DFT results

1. chalcopyrite CdSiAs2 (I-42d): r2SCAN+rVV10 energy of formation -0.19 eV/atom; vs observed: formation enthalpy = -74.5 kJ/mol, or -0.193 eV/atom